Computed values

YFeF6 (No. 148) | r2SCAN with spin–orbit coupling | Fe orbital moment for magnetization along the c axis: 0.010 μB | orbital moment per Fe atom (M ∥ a): 0.010 μB
LaPtCu (P63/mmc) | r2SCAN meta-GGA | Vzz at the Pt nucleus: 24.1 ×10²¹ V/m² | η of the EFG at Pt: 0.00
Cs2LiCr(CN)6 (dicesium lithium chromicyanide) (No. 225) | r2SCAN with spin–orbit coupling | Cr orbital moment for magnetization along the c axis: -0.013 μB | orbital moment per Cr atom (M ∥ a): -0.013 μB
Mn2PtAuSb2 (No. 160) | r2SCAN meta-GGA | Vzz at the Pt nucleus: 0.92 ×10²¹ V/m² | η of the EFG at Pt: 0.00 | Vzz at the Au nucleus: -0.31 ×10²¹ V/m² | η of the EFG at Au: 0.00 | absolute value of the nuclear quadrupole coupling constant of gold: 4.09 MHz | frequency of the uppermost Au NQR line: 2.04 MHz
Ba2Sn3O8 (C2/m), Nd on Ba's site, in the growth that favours it most | r2SCAN with HSE06 band edges (remark: further charges may be stable) | energy of defect formation with the Fermi level at the gap centre: -0.42 eV
1L-Bi2Te3 contacted by RuO2(110) | r2SCAN+rVV10 with HSE06 band edges (remark: this method failed a lab check: a barrier's change between two contacts, against spectra) | electron barrier height: -0.47 eV | hole barrier height: 0.907 eV
Ca4Bi2O (I4/mmm), Bi on O's site | r2SCAN+rVV10 with HSE06 band edges | ZPL energy for hole capture by the -1 charge state: 0.89 eV
Zn3BeSe4 (No. 215), V_Zn | HSE06 hybrid DFT (remark: further charges may be stable) | charge-state transition level (2+/0) referenced to the VBM: 0.32 eV
Zr2ICl5 (No. 38) | r2SCAN+rVV10 shifted to the HSE06 gap | n(589 nm): 1.56
K3Lu(PO4)2 (potassium lutetium double phosphate) (No. 11), at 300 K | r2SCAN meta-GGA | median phonon MFP for thermal transport: 12 nm
SrNiN (P42/mmc) | r2SCAN meta-GGA | E_coh per atom: 4.39 eV per atom | N(EF): 0.17 per eV per atom | bare electronic specific heat coefficient γ: 1.17 mJ/(mol K²) | calculated density: 5.34 g/cc
SrAg2SiSe3S (No. 1) | r2SCAN+rVV10 | single-axis rms displacement u_rms (Ag, 0 K): 0.054 Å | single-axis rms displacement u_rms (Sr, 0 K): 0.051 Å | single-axis rms displacement u_rms (Si, 0 K): 0.049 Å | single-axis rms displacement u_rms (Se, 0 K): 0.046 Å | single-axis rms displacement u_rms (S, 0 K): 0.057 Å